First-principles data

crystal & system & method & remark & ¹⁴N Fermi contact hyperfine constant [MHz] & ¹⁴N dipolar HFCC A$_{dip}$ (A∥ = A$_{iso}$ + 2A_dip) [MHz] & ¹⁴N NQCC [MHz] & nuclear quadrupole coupling asymmetry η & spin density integrated over the atom's Voronoi cell [electrons] & p-orbital spin population in the atom's PAW sphere [electrons] \\
\hline
wurtzite aluminum nitride & $\mathrm{Hf_{Al}}$-$\mathrm{Zr_{Al}}$, charge 0, spin 1, about Cs symmetry, nucleus: N with 3 Al at 1.89 to 1.90 Å, 1 Hf at 2.10 Å and 1 Zr at 2.79 Å, 2.79 Å from the atom with the most spin & hybrid DFT (HSE06) & the ground state is unsure & 0.51 & -0.69 & -1.08 & 0.65 & 0.085 & 0.014 \\